DFT results

Mg$_{2}$Hg$_{2}$CdS$_{4}$Se (Imm2) was studied in LDA (remark: doubtful: it includes the strain energy of another functional's geometry), where its enthalpy of mixing ΔH$_{mix}$ from the Imm2 end members Cd$_{3}$Mg$_{2}$S$_{4}$Se and Hg$_{3}$Mg$_{2}$S$_{4}$Se equals 5.452 meV atom⁻¹.